According to HISS, Si dangling bond back-bonded to two N and one O near the Si$_4$O$_5$N$_2$/Si(001) interface (4.1 Å into the amorphous Si4O5N2 from interface 1, total charge 0, reaction: Si• + NH3 → Si-NH2 + H) (remark: one path at one site in one model; the bonds that change differ from those named; not checked against measurements) has a reverse barrier of 0.29 eV. According to HISS, an unsaturated Si bond (backing atoms Ge, Ge, O) in the vicinity of the boundary between HfO$_2$/SiO$_2$ and Si$_{0.75}$Ge$_{0.25}$(001) constrained to the Si in-plane lattice parameter (0.4 Å into the Si0.75Ge0.25 from interface 4, the lower (001) face of Si0.75Ge0.25 against SiO2, total charge +1, reaction: Si-H → bare Si + H in a nearby bond) (remark: one path at one site in one model; the same calculation in HSE06 missed its lab check) has a reverse barrier of 1.13 eV. At the RPBE//r2SCAN+rVV10 level, the ligand transfer Cl* + CH3COOH → CH3COO* + HCl, which hands CH3COO to a top Hf atom (originally bonded to 4 O and 3 Cl) on chlorinated m-HfO$_2$(-111) with 9.2 Cl/nm² (1.31 nm² cell) (remark: r2SCAN+rVV10 missed its lab check on barriers; a far lower form of the product probably exists; includes the strain of a crowded layer) shows a reverse barrier (from the adsorbed products) of 0.62 eV. At the RPBE level, a dangling bond on a Si atom back-bonded to three Si, near the interface between SiO$_2$ and Si-strained Si$_{0.75}$Ge$_{0.25}$(001) (0.8 Å into the Si0.75Ge0.25 from interface 2, total charge 0, reaction: Si-H → bare Si + H in a nearby bond) (remark: one path at one site in one model; the products have a lower arrangement; the same calculation in HSE06 missed its lab check) shows a reverse barrier of 0.46 eV and a reaction energy (final less initial state) of 1.73 eV. According to HSE06, a near-interface N dangling bond back-bonded to two Si for Si$_2$N$_2$O on Si(001) (0.9 Å into the amorphous Si2N2O from interface 1, total charge +1, reaction: among the atoms of N-H + H on an anion, a step that breaks Si-H, Si-Si, Si-H and N-H and forms Si-Si, Si-N and H-H) (remark: one path at one site in one model; a more direct path may be much lower; an end point may not be fully relaxed; more than one step, with one saddle converged; not checked against measurements) has a reverse barrier of 0.88 eV. At the HISS level, a regular O atom near the interface of amorphous SiO2 on amorphous InGaZnO4 (model 2) (0.5 Å into the amorphous InGaZnO4 from interface 1, total charge +1, reaction: O-H → H on another O, sought towards the channel's middle) (remark: one path at one site in one model; an end point may not be fully relaxed; may include a change elsewhere in the stack; not checked against measurements) shows a reverse barrier of 0.55 eV. According to HSE06-D3(BJ)//r2SCAN+rVV10, the reaction O-SiH(NMe2)2* → O-SiH(NMeCH2)* + HNMe2 (hydrogen transfer between ligands; following O-H* + SiH(NMe2)3 → O-SiH(NMe2)2* + HNMe2; the grafted Si is bonded to one O of the surface) on α-cristobalite SiO$_2$(101) with 4.9 Q3 silanols (single Si-OH) per nm² (1.63 nm² cell) (remark: not checked against measurements; a lower path may exist; other bonds change too) has a reverse barrier (from the adsorbed products) of 1.18 eV. At the r2SCAN+rVV10 level, an As dangling-bond centre with one As, one Ga and one In neighbour near the interface of Al$_2$O$_3$ and As-terminated In$_{0.5}$Ga$_{0.5}$As(001) (1.3 Å into the In0.5Ga0.5As from interface 1, the upper As-terminated (001) face of In0.5Ga0.5As against Al2O3, total charge 0, reaction: As-H + HF → As-F + H2) (remark: one path at one site in one model; an end point may not be fully relaxed; more than one step, with one saddle converged; not checked against measurements) shows a reverse barrier of 1.09 eV. According to r2SCAN+rVV10, a dangling bond on an N atom bonded to three Ga, near Si$_3$N$_4$/polar-GaN interfaces (0.9 Å into the GaN from interface 2, the N face, (000-1), of GaN against Si3N4, total charge 0, reaction: N• + H2 → N-H + H) (remark: one path at one site in one model; the released atom ends up bonded, not free; not checked against measurements) has a reverse barrier of 1.08 eV. According to rev-vdW-DF2//r2SCAN+rVV10, the reaction Ge2H6(g) → GeH3* + GeH3* (dissociative adsorption) at two neighbouring rebonded atoms at a step's foot (bare Si and bare Si) on H-covered Si(001)-(2×1) with rebonded SB step edges, apart from the reacting sites (4.73 nm² cell) (remark: r2SCAN+rVV10 missed its lab check on barriers; other bonds change too; the product isn't quite the equation's) has a reverse barrier of 1.29 eV. According to rev-vdW-DF2//r2SCAN+rVV10, the etch step *Ga + *OH + HF(g) → *Ga-F + H2O(g) (HF turning OH into H2O) on GaN(0001), with OH on three in four of the top Ga atoms and H2O on the rest (1.05 nm² cell) (remark: not checked against measurements; a higher saddle may lie on the way; the polar slab has an unscreened field; the saddle covers only a later part of the step; the saddle covers only part of the step; the surface is metastable, as it has a lower form) has a reverse barrier (from the adsorbed products) of 0.06 eV. At the r2SCAN+rVV10 level, missing O atom near the interface of amorphous HfO$_2$ with amorphous In$_3$GaZn$_2$O$_8$ (0.5 Å into the amorphous In3GaZn2O8 from interface 2, total charge 0, reaction: the O vacancy + H2 → 2 H on its cations) (remark: one path at one site in one model; may include a change elsewhere in the stack; a lower spin state wasn't relaxed; not checked against measurements) shows a reverse barrier of 1.06 eV. According to r2SCAN, regular network O atom close to the interface of amorphous HfO$_2$ on amorphous InGa$_3$Zn$_2$O$_8$ (0.7 Å into the amorphous InGa3Zn2O8 from interface 2, total charge +1, reaction: O-H → H on another O, sought towards the channel's middle) (remark: one path at one site in one model; an end point may not be fully relaxed; the path dips below its end; the products have a lower arrangement; not checked against measurements) has a reverse barrier of 0.08 eV and a reaction energy (final less initial state) of 0.05 eV. According to HISS, missing O atom near the interface of amorphous HfO$_2$ with amorphous SiO$_2$ (0.3 Å into the amorphous HfO2 from interface 1, total charge +1, reaction: H in the O vacancy → the vacancy + H on a nearby anion) (remark: one path at one site in one model; the products have a lower arrangement; not checked against measurements) has a reverse barrier of 0.15 eV and a reaction energy (final less initial state) of 2.18 eV. According to HSE06-D3(BJ)//r2SCAN+rVV10 with a ωB97M-V cluster correction, the etch step (*N)2(*NH)SiF + HCl(g) + NH3(g) → (*N)2SiClF···*NH2 + NH3(g) (HCl adding across the Si-N back bond (to *NH), with NH3 as the proton's relay) on (0001) surface of β-Si$_3$N$_4$ terminated by NH$_2$ (6.0 nm⁻²) and NH (6.0 nm⁻²) (1.50 nm² cell) (remark: r2SCAN+rVV10 missed its lab check on barriers; a higher saddle may lie on the way; the saddle covers only a later part of the step; the saddle covers only part of the step) has a reverse barrier (from an intermediate) of 1.95 eV. According to ωB97M-V//r2SCAN+rVV10, the etch step (*Ge)GeF3 + HF(g) + NH3(g) → *GeH + GeF4(g) + NH3(g) (HF breaking the last Ge-Ge back bond, with NH3 as the proton's relay; once the site has reacted with 2 HF) on Ge(110), with one H on each top Ge atom (1.36 nm² cell) (remark: r2SCAN+rVV10 missed its lab check on barriers; a higher saddle may lie on the way; a lower path may exist; the saddle covers only a later part of the step; the saddle covers only part of the step) has a reverse barrier (from the adsorbed products) of 0.78 eV. According to HISS, an N vacancy near the interface of SiO2 on GaN(1-100) (0.5 Å into the GaN from interface 1, total charge +1, reaction: the N vacancy + H2 → 2 H on its cations) (remark: one path at one site in one model; may include a change elsewhere in the stack; not checked against measurements) has a reverse barrier of 1.73 eV. At the RPBE level, a Si dangling bond (backed by two C and one N) near the interface of nitrided SiO2 on 4H-SiC(11-20) (0.6 Å into the 4H-SiC from interface 1, total charge 0, reaction: Si• + HCl → Si-Cl + H) (remark: one path at one site in one model; the products have a lower arrangement; not checked against measurements) shows a reverse barrier of 0.44 eV. According to HSE06-D3(BJ)//r2SCAN+rVV10, the etch step CCl4(g) → CCl3 (near the surface, with no covalent bond to it) + Cl (on 1 Al), where the CCl3 is held as a cation (CCl4 breaking its C-Cl bond) on Al$_2$O$_3$(0001) (α phase, bare surface) (1.37 nm² cell) (remark: not checked against measurements; the product is barely a minimum) has a reverse barrier of 0.02 eV. At the rev-vdW-DF2//r2SCAN+rVV10 level, the reaction Co(C5H5)(CO)* → Co(C5H5)* + CO* (further dissociation; following CoCp(CO)2 → Co(C5H5)(CO)* + CO*; the grafted Co is bonded to three Mo of the surface) on adsorbate-free Mo(110) (1.12 nm² cell) (remark: not checked against measurements) shows a reverse barrier of 0.07 eV. According to r2SCAN+rVV10, the reaction H* + H* → H2(g) (recombinative desorption) at the two atoms of the upper terrace's last dimer (Si-H and Ge-H) on rebonded SB-stepped Si(001)-2×1 surface (otherwise bare) (4.73 nm² cell) (remark: this method missed its lab check on barriers; a structure isn't fully relaxed; the steps were kept buckled, though a level form with spins is lower in some methods) has a reverse barrier (from the adsorbed products) of 0.45 eV. At the RPBE//r2SCAN+rVV10 level, the reaction Ge2H6(g) → GeH3* + GeH3* (dissociative adsorption; GeH3 goes to the Sn atom and GeH3 to the Ge atom) at the two atoms of one dimer (bare Ge and bare Sn) on otherwise H-covered Ge(001)-2×1 (2.56 nm² cell) (remark: r2SCAN+rVV10 missed its lab check on barriers; a lower path may exist; other bonds change too; the product isn't quite the equation's) shows a reverse barrier of 0.92 eV.